DFT results

r²SCAN gives TiP-type HfAs a density of 10.65 g/cm³, an energy above competing phases of -192 meV/atom, a cohesive energy of 5.77 eV/atom and a states at Fermi level of 0.29 per eV per atom.
the relaxation of a second structure type (r2SCAN) gives cubic silver bromide (AgBr) in F-43m a theoretical functional's gap in the rock-salt form of 1.29 eV.
r²SCAN predicts that monoclinic gallium iridium oxide (Ga2IrO5) in C2/c has a volume of 10.0 Å³/atom.
r²SCAN gives a (104) slab of tetragonal Ta3W intermetallic in P4/mmm a surface energy of 2.81 J/m2.
r²SCAN predicts that rhombohedral gadolinium zinc oxide (Gd2Zn2O5) in R-3m has a formation energy of -2.53 eV/atom.
r2SCAN+U predicts that triclinic Fe3Si4O12 in P-1 has a bulk modulus of 64 GPa.
r2SCAN+rVV10 gives tetragonal silver magnesium tin selenide (Ag2MgSnSe4) in I-42m a shear modulus of 12 GPa and a Young's modulus of 33 GPa.
r²SCAN gives Pd6S in P-31c a formation energy of -0.15 eV/atom.
r2SCAN+U predicts that Ni3(AsO4)2 in R-3m has a mean voltage with Li down to 1.5 V of 2.70 V, a capacity for Li down to 1.5 V of 354 mAh/g, a change of volume with Li down to 1.5 V of 45 % and a share of the capacity that fully reducing Ni could supply of 100 %.
r²SCAN predicts that orthorhombic rhodium zinc hydride (Rh2Zn2H) in Cmce has a bulk modulus of 179 GPa.
r²SCAN predicts that MgCoC in Cmmm has a volume of 12.2 Å³/atom.
HSE gives orthorhombic CsTlI2Br2 in Pnna a formation energy of -0.98 eV/atom.
r²SCAN predicts that YNiHfN3 in C2/m has a density of 8.26 g/cm³, an energy above competing phases of 240 meV/atom, a cohesive energy of 6.07 eV/atom and a states at Fermi level of 0.32 per eV per atom.
r2SCAN+rVV10 predicts that rhombohedral BiInTeSe in R-3m has a formation energy of -0.35 eV/atom.
PBEsol+DMFT at 300 K with a fixed double counting, paramagnetic gives cubic ZrTiFe4 intermetallic in F-43m (double counting: fixed, bands: pbesol, kelvin: 300) a paramagnet's gap by DMFT of 0.0 eV, a mass enhancement by DMFT of 2.32, an electronic heat capacity coefficient γ by DMFT, per formula unit of 72.8 mJ/(mol K²), a paramagnet's largest lasting local moment along one axis by DMFT of 0.68 μB and a largest instantaneous local moment along one axis by DMFT of 2.01 μB.
r²SCAN gives hexagonal lithium calcium manganese phosphide (LiCa2Mn2P3) in P6_3/mmc a bulk modulus of 61 GPa.
r²SCAN predicts that cubic Hf3Ti4Fe16Cu intermetallic in P-43m has a largest atomic moment of 2.53 μB, a magnetisation of 0.99 T and a size of the spin polarisation at Fermi level of 11 %.
r²SCAN gives tetragonal Fe4Co3Ga intermetallic in P4/mbm a shear modulus of 93 GPa and a Young's modulus of 237 GPa.
r2SCAN+rVV10 predicts that triclinic Bi2GeS5 in P-1 has a density of 5.52 g/cm³, an energy above competing phases of 35 meV/atom and a cohesive energy of 3.46 eV/atom.
an optimally tuned hybrid (PBE-based) gives rhombohedral K2Sn2O3 in R-3m a tuned share of exact exchange at short range of 39.5 % and a spread of the Wannier function that it's tuned on of 4.03 Å².
r²SCAN predicts that hexagonal rhenium nitride (ReN) in P6_3/mmc has a formation energy of 0.33 eV/atom.
r²SCAN gives Lu2NiIn2Sn4 in Cmmm a net magnetic moment of 0.00 μB/atom.
r2SCAN+U gives Al2MoBO6 in Pnma a density of 4.64 g/cm³ and an energy above competing phases of 61 meV/atom.
r2SCAN+U gives Mo2O3 in R-3c a lead of the best altermagnetic order over the best other of -195.1 meV per magnetic atom.